Computed values

vdW-DF gives the (001) surface of Mg4LaIr2 [P42/mnm] (10.0 Å film) (remark: doubtful: it includes the strain energy of another functional's geometry) a surface energy of 1.28 J/m².